Computed values

| Formula | Space group | System | Theory | Remark | Result | experiment |
|---|---|---|---|---|---|---|
| Hf1 Se2 Sn1 Te2 | - | two-dimensional (2D) nanosheet, εyy = +4%, other strain components zero, y in-plane and ⊥ shortest lattice vector | PBE | - | D(E) averaged from about 0.2 eV below to about 0.2 eV above EF 0.202 states/eV per atom; E_strain 6.401 meV atom⁻¹; 2D uniaxial stress σ (positive in tension) 0.381 N/m | - |
| Ba2 O6 Sn1 Ti1 | Fm-3m, no. 225 | - | PBEsol0 | - | computed bandgap energy 4.85 eV | - |
| CaF2-type cobalt disilicide | - | - | LDA | without LO-TO splitting | top zone-centre optical mode 348 cm-1 | - |
| Hf1 O6 Sn1 Sr2 | P4/mmm, no. 123 | - | vdW-DF-C09 | doubtful: it includes the strain energy of another functional's geometry | formation energy from the elements -3.04 eV per atom | - |
| Nb1 S2 Se2 Tl3 | Fmm2, no. 42 | biaxially strained by -3.6% in the (001) plane | PBEsol | - | average volume per atom 27.0 Å3/atom | - |
| MgNiTi2O6 | R3 | at 7.5 GPa | rigid-ion Morse (force field) | - | average volume per atom 10.1 Å3/atom | - |
| InAlN2 | R3m | - | r2SCAN | - | directionally averaged hole effective mass (harmonic mean) 0.421 m_0 | - |
| ordered Sn0.1Si0.9 | I-4m2, no. 119 | - | LAK | doubtful: it includes the strain energy of another functional's geometry | formation energy from the elements 0.08 eV per atom | - |
| 2H-zinc monosulfide | - | - | PBE0 | - | computed direct gap Eg,dir 3.993 eV | band gap = 3.91 eV (2H, 2 K, gap at Gamma) |
| PtNiTe2 | R3m | +0.5% biaxial strain in the (0001) plane | LDA | - | D(E) averaged from about 0.2 eV below to about 0.2 eV above EF 0.506 states/eV per atom; ⟨vF⟩ 6.960 10⁵ m/s; E_strain 0.529 meV atom⁻¹; average of the two in-plane principal stresses (tension taken as positive) 0.840 GPa | - |
| Ba2 O6 Pb1 Ti1 | Amm2, no. 38 | shear strain of +4.5% between the [001] and [010] directions | PBEsol | - | mean nearest-neighbour (NN) spacing 2.121 angstrom; shortest Pb–neighbor distance in the first coordination shell 2.061 angstrom; longest Pb–X distance (X = first-shell neighbor) 2.183 angstrom | - |
| In2AlSb3 | P3m1 | - | PBE | doubtful: it includes the strain energy of another functional's geometry | formation energy from the elements -0.10 eV per atom | - |
| Cu1 K5 Se3 | P-62m, no. 189 | - | PBE+D3 | doubtful | directionally averaged hole effective mass (harmonic mean) 4.548 m_0 | - |
| Pt2 Si1 Te1 Y2 | R3m, no. 160 | - | PET-OMat-S (machine-learned potential) | - | Hill shear modulus 31.75 GPa; Hill-averaged Young's modulus 84.96 GPa; C11 128.2 GPa; C12 71.44 GPa; C13 63.34 GPa; C33 133.0 GPa | - |
| Ga1 Sb1 Se2 Te1 | Cm, no. 8 | - | PBE+D3(BJ) | - | lattice parameter a 18.74 angstrom; lattice parameter b 3.943 angstrom; c lattice constant 6.905 angstrom; mass density 6.255 g/cm³; mean nearest-neighbour (NN) spacing 2.722 angstrom; lattice angle β of the conventional cell 96.83 deg | - |
| ordered Mg0.75Zn0.25O | P4/mmm, no. 123 | - | HSE06 | - | computed bandgap energy 4.25 eV | - |
| Mg2CoRhNi4C2 | I4/mmm | - | PBEsol | - | lattice parameter a 5.365 angstrom; c lattice constant 7.671 angstrom; mass density 7.058 g/cm³; mean nearest-neighbour (NN) spacing 2.047 angstrom | - |
| La2 O6 Sn1 Zn1 | R-3, no. 148 | - | MACE-MPA-0 (machine-learned potential) | - | formation energy from the elements -2.65 eV per atom | - |
| Co3 Ge1 Hf3 Si2 | P-6, no. 174 | in the Ti3Co3GeSi2 lattice | PBEsol | - | mean nearest-neighbour (NN) spacing 2.409 angstrom; ⟨d⟩ from the Hf site to its 15 NNs 2.821 angstrom | - |
| TlInS2-II | R-3m | +2.25% shear strain between [0001] and [11-20] | MACE-MPA-0 (machine-learned potential) | - | lowest Γ-point phonon frequency excluding acoustic modes (imaginary reported as negative) 25.35 cm-1 | - |
| manganese monotelluride (MnTe) | P63/mmc, no. 194 | - | PBE | - | ⟨vF⟩ 3.288 10⁵ m/s; highest spin moment of any atom 4.221 Bohr magnetons | ordered moment = 5 μB (NiAs type, for Mn) |
| Cd3 S2 Te1 | P-3m1, no. 164 | - | PBE | - | average volume per atom 23.3 Å3/atom | - |
| Al1 Au2 Sn1 | P-6m2, no. 187 | uniaxial strain ε = -2.25% along [0001] | PBEsol | - | computed bandgap energy 0.00 eV | - |
| ordered InTe0.5Se0.5 | - | two-dimensional (2D) nanosheet, under an in-plane biaxial strain of -3% | SevenNet-0 (machine-learned potential) | - | E_strain 12.22 meV atom⁻¹; average in-plane stress (tensile positive) -1.686 N/m | - |
| KNbO3 | Pm-3m | - | LDA | without LO-TO splitting | top zone-centre optical mode 528 cm-1 | highest zone-centre phonon = 815 cm⁻¹ (cubic, 1180 K, LO3 mode, IR reflectance) |
| Pt3Li | Pm-3m | - | PET-OMAD-S (machine-learned potential) | without LO-TO splitting | top zone-centre optical mode 376 cm-1 | - |
| Ti2Pt2GeSi | R3m | -0.8% biaxial strain in the (0001) plane | PBE | - | strain perpendicular to the (0001) plane 0.619 % | - |
| ordered Hf0.25Zr0.5Ti0.25Se2 | R3m, no. 160 | - | PBEsol | - | average volume per atom 20.6 Å3/atom | - |
| Bi1 O6 Sr2 V1 | P4/mmm, no. 123 | - | PBEsol | not the ground state | formation energy from the elements -2.24 eV per atom | - |
| Ge2 Pb1 Sn1 | P-4m2, no. 115 | uniaxial strain ε = -0.75% along [100] | PBE+D3(BJ) | doubtful | D(E) averaged from about 0.2 eV below to about 0.2 eV above EF 0.131 states/eV per atom | - |
| ordered Hf0.5Zr0.5SeTe0.75S0.25 | - | two-dimensional (2D) nanosheet | PBEsol | - | lattice parameter a 7.511 angstrom; lattice parameter b 13.03 angstrom; mean nearest-neighbour (NN) spacing 2.664 angstrom; separation of the outermost nuclei along the surface normal 3.439 angstrom; shortest Hf–neighbor distance in the first coordination shell 2.513 angstrom; longest Hf–X distance (X = first-shell neighbor) 2.886 angstrom | - |
| Cr1 O12 W3 | R-3, no. 148 | - | PET-OMAD-S (machine-learned potential) | without LO-TO splitting | top zone-centre optical mode 993 cm-1 | - |